Simulation summary

r²SCAN gives CsBaBi2Ta3O12 (R-3m, No. 166) a density ρ of 6.83 g/cm³, a ΔE vs. competing phases of 55 meV atom⁻¹ and a cohesive energy per atom of 6.03 eV/atom. r²SCAN gives KLa3Hf4Sb2Te2O24 (P-3, No. 147) a formation enthalpy of -2.71 eV/atom. r²SCAN predicts that OsIr3Al5 (Cmmm, No. 65) has a formation enthalpy of -0.88 eV/atom. r²SCAN gives Ni5CuGe3 (P63/mcm, No. 193) a formation enthalpy of -0.20 eV/atom. r²SCAN gives Cu31O16 (R-3m, No. 166) a shear elastic modulus of 6 GPa and a Young's modulus of 18 GPa. r²SCAN+rVV10 gives PbGe6O14 (C2/m, No. 12) a cell volume per atom of 9.7 Å³ per atom. r²SCAN+D4 gives the AsPSe3(010) surface (Pnn2, No. 34) an ionization potential (IP) of 5.53 eV. a learned potential (on structures that it relaxed and DFT didn't) predicts that La2MgO4 (P4/nmm, No. 129) (ion: O, by: vacancy, directions: 1) has a ML-potential V_O hopping barrier E_mig for the easiest percolating pathway of 0.67 eV. HSE predicts that Ga2ZrSn4O13 (P2/m) has a calculated band gap of 3.10 eV. r²SCAN+rVV10 gives the AlNbMoO6(110) surface (Cmmm, No. 65) (remark: may be polar) a surface energy per unit area of 1.45 J/m². r²SCAN gives La10Ir23 (P-3m1, No. 164) a density ρ of 15.47 g/cm³, a ΔE vs. competing phases of 35 meV atom⁻¹, a cohesive energy per atom of 6.83 eV/atom and a density of states at the Fermi level of 0.56 per eV per atom. RPBE predicts that the LaMgNTe(11-20) surface (R3m, No. 160) (remark: relaxed again to a volume 10% larger than its try's) has an energy of hydrogen adsorption with the revised Perdew–Burke–Ernzerhof (RPBE) functional of 0.29 eV. GGA-PBEsol gives TiTaIr3Pt3 (R-3m, No. 166) a net magnetization of 0.00 μB/atom. r²SCAN gives FeNiSi2 (P21, No. 4) a formation enthalpy of -0.39 eV/atom. BEEF-vdW, on RPBE's structures gives the Ni2RhP(112) surface (Cmcm, No. 63) a C adsorption energy (BEEF-vdW) of 1.83 eV, a ΔE_CH3* (BEEF-vdW) of 0.55 eV and a carbon adsorption energy minus CH3 adsorption energy calculated with the BEEF-vdW functional of 1.28 eV. r²SCAN gives RbGd2H2S2 (R-3m) a formation enthalpy of -1.50 eV/atom. r²SCAN gives the MgZnSnIrSbO8(210) surface (P212121, No. 19) (remark: perhaps lowered by a distortion) a surface energy per unit area of 1.21 J/m². r²SCAN predicts that HfSn2 (P6222, No. 180) has a K_0 of 102 GPa. r²SCAN gives HgAl2SiO6 (C2, No. 5) an ion-clamped dielectric constant (r²SCAN) of 3.56. r²SCAN+rVV10 gives CsCaSiTe3 (P-31m, No. 162) a formation enthalpy of -1.09 eV/atom. r²SCAN+rVV10 gives the (10-10) surface of wurtzite BeS (P63mc) a surface energy per unit area of 0.79 J/m². r²SCAN+U+rVV10 predicts that (VO)2(SO4)2·H2O (P-1, No. 2) has a formation enthalpy of -1.74 eV/atom. GGA-PBEsol predicts that Nb15MnC16 (Im-3m, No. 229) has a formation enthalpy of -0.54 eV/atom. HSE gives InGaSb2 (Pna21, No. 33) a calculated minimum direct band gap of 0.59 eV and a calculated electronic band gap E_g with SOC included of 0.33 eV. When Ga0.5In0.5Sb (alloy, F-43m) is measured, the band gap is 0.34 eV and the band gap is 0.43 eV.